Simulation summary

| crystal | system | method | remark | distance from Si to its nearest bonded Ni neighbour [Å] | largest bond length d(Si–Ni) [Å] | interatomic distance between bonded Si atoms [Å] | surface–adsorbate Si–Si bond distance [Å] |
|---|---|---|---|---|---|---|---|
| NiSi(010) (clean surface, Pnma indexing, b = shortest axis) | surface Si atom (bonded to 4 Ni and Si, and to Si of the adsorbate; 0.1 Å above the adsorbate-free surface's top heavy atom) beside reacted trisilylamine (split into H7NSi3 (on Ni and Si), H (on Si) and H (on Ni)), adsorbed at an areal density of 0.89/nm² | r²SCAN+rVV10 | the thin slab distorts; the surface is metastable, as it has a lower form; other products may be lower | 2.26 | 2.39 | 2.59 | 2.37 |